First-principles data

RPBE at r2SCAN's lattice run on 2H-AlN, Si-S pair (Si(Al)–S(N)), charge +1, Cs symmetry finished: mean Si–N distance (defect Si to 3 N neighbours) = 1.783 angstrom